* (01-12) face of α-AlF₃ after addition of one AlF₃ formula unit, reaction AlBr2* + F* + SiBr4(g) → AlBr3* + SiFBr3(g) at the added Al atom (originally bonded to 5 F), 1.92 nm^2 surface supercell: HSE06-D3(BJ)//r2SCAN+rVV10 (remark: not checked against measurements; a state may be metastable) ΔE of ligand uptake -0.10 eV
* surface reaction SiN_ads → N_ads + Si_ads on the mixed Co–Si termination of CoSi(100): optB88-vdW//rev-vdW-DF2 (remark: not checked against measurements) ΔE of reaction with adsorbates at infinite separation 0.54 eV
* substitutional F at the O site in a-InGaZnO with In:Ga:Zn = 3:1:2, E_F at CBM, vs. ½F₂ and ½O₂, original O-site coordination: 1 Ga (1.95 Å) + 3 In (2.08, 2.19, 2.27 Å): HSE06 (remark: a learned potential made the glass; not checked against measurements; one site in one model) E_f (q = +1) -0.63 eV, E_f (q = -1) -0.17 eV
* the gas-phase reaction Ni(MeCp)(allyl) → Ni(allyl) + MeCp: ωB97M-V//PBE0-D3(BJ) (remark: not checked against measurements; unsure, as CCSD(T) disagrees) enthalpy of bond dissociation at 298 K 359.1 kJ/mol, ΔG_r at 298 K and 1 bar 298 kJ/mol, ΔG_r at 500 K and 1 bar 256 kJ/mol, ΔG_r at 700 K and 1 bar 215 kJ/mol
* β-Ga₂O₃, W on the Ga site, Wyckoff letter i, multiplicity 4, bonded to 6 O, mean bond length 2.00 Å: G0W0@r2SCAN + r2SCAN relaxation energies (remark: spin-orbit coupling matters here, and is left out; less sure for a partly filled d or f shell; an unsure finite-size correction; the host's gap may be too narrow; not converged with the cell's size; not checked against measurements) charge-state transition level (+2/+3) referenced to the VBM 2.06 eV
* the aqueous cleavage of the Al-O bond of AlF2(H2O)-OAl(OH)2(H2O) (a cluster model of Al2O3) by F⁻, 3 further explicit waters, etchant at 1 mol/L, a path on which the metal first binds the new group: PBE0-D3(BJ)/SMD//B3LYP-D4 (remark: this method missed its lab check; the change with temperature is unreliable; the metal has fewer neighbors than in many solids, so may react far more easily than its film; the metal may hold too few waters; ωB97M-V's barriers on metals are below measured ones; forms with a further bridge, which can be much lower, were left out) log10 k (Eyring, per bond, k in s⁻¹, 80 °C, 1 M etchant) 7.7
* beta-Si₃N₄ in P6₃/m, Na on the Si site, direction-averaged, q = -3, n_def = 1e20 cm⁻³, carrier-phonon scattering not included: HSE06 (partly with r2SCAN force constants) + T-matrix and Boltzmann transport (remark: the same calculation in r2SCAN missed its lab check on dopants that give free carriers; this method makes the pure crystal's conductivity far too high) κ_L (300 K, defect mass perturbation only) 201 W m⁻¹ K⁻¹
* non-crystalline HfO₂ with 6.7 surface OH groups per square nanometer, (cyclopentadienyl)tris(dimethylamido)hafnium adsorbed on a full inhibitor layer of ethanethiol (bound by EtSH + OH* → C2H5S* + H2O; 3.3 per nm²), A = 1.19 nm², P = 10 Pa: transition-state theory on rev-vdW-DF2//r2SCAN+rVV10 (remark: not checked against measurements; one patch of a glass that a learned potential made; with estimated vibrations) base-10 logarithm of the equilibrium fractional coverage of the intact adsorbate at 250 °C, without reactions -8.6
* gas-phase reaction WOF → WO + F: a collision-limit estimate on CCSD(T)//PBE0-D3(BJ) with Lindemann falloff (remark: not checked against measurements; spin-orbit coupling is treated only roughly; a ground state's spin is unsure) log₁₀ k_ub (s⁻¹), upper bound at T = 300 °C and p(N₂) = 100 Pa -40.6
* SiFI₂* dissociation into SiI₂* and F* on the Si-terminated C49-TiSi₂(021) surface (a < c < b): r2SCAN+rVV10//rev-vdW-DF2 (remark: the same calculation in rev-vdW-DF2 missed its lab check; the surface itself rearranges; only an estimate, as no saddle converged) forward barrier E_a,fwd, referenced to the adsorbed reactant 0.73 eV
* amorphous SiO2 with 4.1 OH per nm², reaction Ru(chd)(CO)3 → Ru(chd)(CO)2* + CO (Ru(chd)(CO)3 = tricarbonyl(1,3-cyclohexadiene)ruthenium) at a full inhibitor layer of (dimethylamino)trimethylsilane (bound by SiMe3(NMe2) + H* → SiC3H9* + C2H7N; 2.8 per nm²), less one molecule per cell,, 1.45 nm² cell, gas at 10 Pa: transition-state theory on optB88-vdW//r2SCAN+rVV10 (remark: not checked against measurements; a product has no bond to the surface, and might desorb; one patch of a glass that a learned potential made; the slab has a lower form; with estimated vibrations) log10(r_net / s⁻¹) per site at 150 °C, competing reactions neglected -10.1, log10(r_net / s⁻¹) per site at 250 °C, competing reactions neglected -8.2, log10(r_net / s⁻¹) per site at 350 °C, competing reactions neglected -7.0
* amorphous InGaZnO_x (In/Ga/Zn molar ratio 1/3/6), O atom (neighbours Ga at 1.85 Å (which has 3 O), Ga at 1.88 Å (4 O), Zn at 1.98 Å (5 O); 2.97 Å from the defect) at an O vacancy (charge +1; the missing O was bonded to 1 In, 1 Ga and 1 Zn; nearest metals Ga at 2.1 Å, In at 2.1 Å, Zn at 2.5 Å, Zn at 3.2 Å and Ga at 3.4 Å): r2SCAN (remark: a learned potential made the glass; this form is never the stable one in HSE06) s-like net spin within the atom's PAW radius 0.008 electrons, on-site p spin magnetisation within the PAW radius 0.055 electrons
* skutterudite IrP₃: RPBE//rev-vdW-DF2 (remark: not checked against measurements) formation energy (from solid Ir and black phosphorus) -0.67 eV/atom
* gas-phase reaction MoOF4 + cyclo[CH2SiH2CH2SiH2] → MoO(CH2SiH2CH2SiH2F)F3, second reactant: a molecular model of a carbosilane ring of two Si; surface modeled: a low-k organosilicate: ωB97X-D3(BJ) molar reaction entropy Δ_rS at T = 298 K and p = 1 bar -149.7 J/(mol K), ΣZPE(products) − ΣZPE(reactants) 7.4 kJ/mol
* HfN in Fm-3m, Au migration by the vacancy mechanism, on Hf's site, paired with a vacancy of Hf: r2SCAN (remark: not checked against measurements; activation energies built on it missed their lab check) migration energy for three-dimensional diffusion 4.24 eV, energy of the highest solute–vacancy exchange transition state above the lowest-energy solute–vacancy pair 4.24 eV
* Si(001)-(2×1):H surface, apart from the reacting sites, reaction SiCl3* + H* → SiCl2* + HCl(g) (elimination from an adsorbed fragment; the group's Cl leaves with the other site's H, and its Si atom bonds to that site) at the two atoms of one dimer (Si-SiCl3 and Si-H), periodic surface cell, 2.36 nm²: transition-state theory on RPBE//r2SCAN+rVV10 (remark: not checked against measurements) log10 of the rate constant in s⁻¹ at 400 °C -6.1, log10 of the rate constant in s⁻¹ at 600 °C -1.6, log10 of the rate constant in s⁻¹ at 800 °C 1.3, log10 of the rate constant in s⁻¹ at 1000 °C 3.2